Computed values

ZnP2O6 (P1); G0W0 with the Bethe-Salpeter equation (from r2SCAN); calculated optical gap by G0W0 and the Bethe-Salpeter equation: 7.45 eV; energy of the lowest direct exciton by G0W0 and the Bethe-Salpeter equation: 7.45 eV; calculated binding energy of the exciton that the optical gap counts: 1.38 eV
NaAlTe2 (I4/mcm); G0W0 with the Wannier-Mott model (from r2SCAN) (remark: with the binding by the Wannier-Mott model); calculated optical gap by G0W0 and the Bethe-Salpeter equation: 2.57 eV